First-principles data

Sc3TiAl2O9 (space group P-3m1); DFT-r2SCAN; average volume per atom: 10 A^3/atom
Na5AuCl4 (space group C2/m); DFT-r2SCAN; average volume per atom: 23 A^3/atom
Ni2 Si2 U1 (space group No. 129); DFT-r2SCAN (remark: not the ground state); DOS near EF (about ±0.2 eV): 0.849 states/eV per atom; spin polarization near the Fermi level: 36.52 %; maximum local spin moment: 1.981 Bohr magnetons
Al2 Ga1 P3 (space group No. 156); DFT-HSE06; calculated Eg^dir: 2.924 eV